DFT results

We ran HSE06+D3 on Hf₄S₁₀Zr (space group C2/m) and found that its calculated bandgap is 1.91 eV.
When a (110)-oriented surface of BaIn₅Y₄ (space group P4/mmm) (8.0 Å film) is calculated with r2SCAN, the electronic DOS in a window of about ±0.2 eV centered on the Fermi energy is 0.825 states/eV per atom.
We ran r2SCAN on a (100)-oriented surface of As₂PPd₈ (space group C2/m) (13.5 Å film) and found that its surface energy per unit area is 1.13 J/m2.
We ran PET-MAD-S 1.6+D3(BJ) (machine-learned potential) on a neutral Se-on-S antisite (site 1 of 2) in Cd5S2SeTe2 (space group Cm) (30-atom cell, from the pure elements) and found that its formation energy E_f is 0.19 eV.
We ran PBEsol on a (010)-oriented surface of BMnSi (space group P2₁/m) (7.1 Å film) and found that its average distance from each atom to its closest neighbor is 1.933 Å, its separation of the film's two opposite outermost atomic planes is 5.978 Å and its minimum distance between any two atoms is 1.711 Å.
We ran PBEsol on Cs₂SnTe₄Zn (space group I4̄2m) and found that its hole effective mass mh* harmonically averaged over directions is 0.461 m0, its Voigt–Reuss–Hill shear modulus is 8.93 GPa, its VRH-averaged elastic modulus E is 22.91 GPa, its C11 is 29.57 GPa and its C12 is 10.93 GPa.
When CGeTi₂ (space group R3̄m) is calculated with MS-PBEl, the electronic DOS in a window of about ±0.4 eV centered on the Fermi energy is 0.516 states/eV per atom.
We ran r2SCAN on Hf2Fe2Zn (space group P4/mbm) and found that its lattice constant a is 6.662 Å and its lattice parameter c is 3.674 Å.